LAK on r2SCAN geometries gives an O atom (bonded to 1 In, 1 Ga and 2 Zn; 3.32 Å from the defect) at an O vacancy (charge 0; the missing O was bonded to 1 In and 3 Zn; nearest metals Zn at 1.7 Å, Zn at 1.9 Å, In at 2.0 Å, Zn at 2.5 Å and Ga at 3.5 Å) in InGaZnO4 in the amorphous state (remark: such values missed their lab check; a learned potential made the glass; it may ionize in a larger cell) a quadrupole coupling C_Q of ¹⁷O of -2.18 MHz.